DFT results

We ran DFT-PBEsol on ordered Ga₀.₅In₀.₅Sb (F-43m) and found that its total energy with respect to the P-4m2-ordered phase is 6.153 meV per atom.